Calculated properties

Sr₃LaCr₂O₈ (Amm2) by r²SCAN+U => energy separation to the next valence band of the same spin 0.22 eV